Simulation summary

surface-hydroxylated (-111)-oriented monoclinic HfO₂ carrying 2.3 terminally bound and 2.3 bridged OH per nm², reaction Ru(EtCp)2 → Ru(EtCp)* + EtCp* (Ru(EtCp)2 = bis(ethylcyclopentadienyl)ruthenium), 1.31 nm² periodic slab, gas held at 10 Pa by transition-state theory on rev-vdW-DF2//r²SCAN+rVV10 (remark: this method missed its lab check on sticking probabilities; the product can fall back, so it assumes a further step that takes 1 s; with estimated vibrations) -> log10 of the site-normalised net rate (s⁻¹) at 150 °C, parallel reactions not considered -26.1, log10 of the site-normalised net rate (s⁻¹) at 250 °C, parallel reactions not considered -23.8, log10 of the site-normalised net rate (s⁻¹) at 350 °C, parallel reactions not considered -22.3, log10 of the site-normalised net rate (s⁻¹) at 450 °C, parallel reactions not considered -21.2